{"formula": "Al8Mg3Na", "sg": "P3m1", "xc": "r2SCAN meta-GGA", "heat of formation [eV per atom]": 0.01}